First-principles data

r2SCAN+rVV10 run on a-Si₃N₄ with an areal density of 4.3 per nm² for NH₂ and 4.3 per nm² for NH, reaction [C2F3O2]* + MoO2Cl2 → Cl* + [C2F3O2]MoO2Cl at a full inhibitor layer of CF3COOH (bound by CF3COOH + NH2* → C2O2F3* + NH3; 3.4 per nm²), less one molecule per cell,, simulation cell cross-section 1.16 nm² (remark: one patch of a glass that a learned potential made; the slab has a lower form) finished: reacting Mo-O distance at the transition state = 2.38 Å, reacting Cl-Si distance at the transition state = 2.43 Å, reacting Mo-Cl distance at the transition state = 2.57 Å, reacting O-Si distance at the transition state = 1.97 Å
r2SCAN+rVV10 run on W (110), bare, reaction [CH2O]* + Mo(NtBu)2(NMe2)2 → NMe2* + [CH2O]Mo(NtBu)2(NMe2)* (Mo(NtBu)2(NMe2)2 = bis(tert-butylimido)bis(dimethylamido)molybdenum) at a full inhibitor layer of trimethoxy(propyl)silane (bound by Si(nPr)(OMe)3 → SiC5H13O2* + CH2O* + ½ H2; 2.0 per nm²), simulation cell cross-section 1.48 nm² (remark: an unconfirmed saddle) finished: reacting Mo-O distance at the transition state = 2.17 Å, reacting Mo-N distance at the transition state = 3.07 Å, reacting N-W distance at the transition state = 2.13 Å
r2SCAN+rVV10 run on OH-terminated amorphous Al₂O₃ (7.2 OH nm⁻²), reaction [CH3O3S]* + Mo(CO)6 → [CH3O3S]Mo(CO)5* + CO at a full inhibitor layer of methanesulfonic acid (bound by MeSO3H + OH* → CH3SO3* + H2O; 3.6 per nm²), simulation cell cross-section 1.11 nm² (remark: one patch of a glass that a learned potential made; the slab has a lower form) finished: reacting Mo-O distance at the transition state = 2.74 Å, reacting Mo-C distance at the transition state = 2.93 Å
r2SCAN+rVV10 run on Mo (110), bare, reaction [C5H7O2]* + Mo(cht)(CO)3 → [C5H7O2]Mo(cht)(CO)2* + CO (Mo(cht)(CO)3 = tricarbonyl(cycloheptatriene)molybdenum) at a full inhibitor layer of acetylacetone (enol) (bound by Hacac → C5H7O2* + ½ H2; 3.3 per nm²), simulation cell cross-section 1.54 nm² (remark: an unconfirmed saddle) finished: reacting Mo-O distance at the transition state = 2.26 Å, reacting Mo-C distance at the transition state = 2.57 Å